Task: estimate the PBEsol result for monoclinic Tl$_2$HSBr (space group P2$_1$/m).
Answer: ε(0) 31

Task: estimate the PBEsol result for NaBC (space group P63/mmc) (+1.5% biaxial strain in the (0001) plane) (remark: doubtful).
Answer: ε(0) 12

Task: estimate the PBEsol result for rhombohedral MgCdC$_2$N$_4$ (space group R$\bar{3}$m) (1 + 1 superlattice).
Answer: ε(0) 10

Q: What does r2SCAN+D3(BJ)-ATM give for orthorhombic CdMgS$_2$ (space group Pmn2$_1$) (-2.4% uniaxial strain along [001])?
A: The ε(0) is 7.

Task: estimate the r²SCAN result for rhombohedral LiMgH$_3$ (space group R3c).
Answer: ε(0) 10

Q: What does r²SCAN give for monoclinic B$_2$Al$_2$PAs$_3$ (space group Cm) (remark: doubtful)?
A: The ε(0) is 10.

Q: What does PBEsol give for monoclinic Sr$_2$Ca$_2$MgCdAs$_2$Sb$_2$ (space group Cm) (remark: doubtful)?
A: The ε(0) is 17.

Q: What does r²SCAN give for rhombohedral CsBrF$_2$ (space group R$\bar{3}$m) (+1.5% biaxial strain in the (0001) plane)?
A: The ε(0) is 7.